First-principles data

A (010) film of ZrCaSi2 (thickness: approx. 8 Å, indexing: ordered cell) was studied in r²SCAN+SOC, where its calculated energy gap equals 0.00 eV.